When K3La3ZrS8 (space group R-3m, No. 166) is calculated with r2SCAN+rVV10 shifted to the HSE06 gap, the refractive index extrapolated to infinite wavelength is 2.20, the high-frequency dielectric constant ε∞ is 4.82, the n(589 nm) is 2.33, the double refraction at long wavelengths is 0.172, the Δn at 589 nm is 0.223 and the Vd is 11.